Calculated properties

r²SCAN gives a (101̄0)-oriented surface of hexagonal Bi2 Ir1 Mg6 (#189) a specific surface energy of 0.45 J/m².

r²SCAN gives a (111̄)-oriented surface of monoclinic O6 Os1 Sr2 Ta1 (#12) a specific surface energy of 1.34 J/m².

r²SCAN predicts that a (010)-oriented surface of orthorhombic As1 S4 Th5 (#71) has a specific surface energy of 0.85 J/m².

r²SCAN+rVV10 gives the (111) surface of Sc2NiAs (Amm2) (no spin) a specific surface energy of 1.40 J/m².

r²SCAN predicts that the (213) surface of Cr5B3 (I4/mcm) (no spin) has a specific surface energy of 3.44 J/m².

r²SCAN predicts that the (100) surface of TaMo4 (I4/m) has a specific surface energy of 3.38 J/m².

r²SCAN predicts that a (201)-oriented surface of tetragonal Fe1 Mn6 Rh1 (#123) has a specific surface energy of 1.83 J/m².

r²SCAN predicts that a (120)-oriented surface of orthorhombic Ag2 Cd1 S4 Si1 (#31) has a specific surface energy of 0.26 J/m².

r²SCAN predicts that the (211) surface of OsSi (Pm-3m) has a specific surface energy of 2.20 J/m².

r²SCAN gives the (01-12) surface of Ba5Nb4O15 (P-3m1) a specific surface energy of 0.88 J/m².

r²SCAN gives a (011̄5)-oriented surface of rhombohedral Hf2 Ir3 V1 (#166) a specific surface energy of 2.59 J/m².

r²SCAN predicts that a (102)-oriented surface of tetragonal Mo2 N6 Pr3 (#139) has a specific surface energy of 1.30 J/m².

r²SCAN predicts that a (100)-oriented surface of cubic B12 Li1 Y1 (#225) has a specific surface energy of 2.53 J/m².

GGA-PBEsol gives the (11-23) surface of Zr3O (R-3c) a specific surface energy of 1.86 J/m².

r²SCAN gives a (100)-oriented surface of orthorhombic Ga1 Pd1 Sc1 (#62) a specific surface energy of 1.47 J/m².

r²SCAN gives the (210) surface of Zr5CrSb2 (I4/mcm) a specific surface energy of 1.49 J/m².